At the GW (G₀W₀@r²SCAN) level, InAl2P3 [Cc] shows a calculated band gap of 2.59 eV.
According to DFT-r2SCAN, CaAlSi [P6_3/mmc, #194] has an imaginary part of the interband dielectric function at 3 eV of 13 and an imaginary part of the interband dielectric function at 5 eV of 6.6.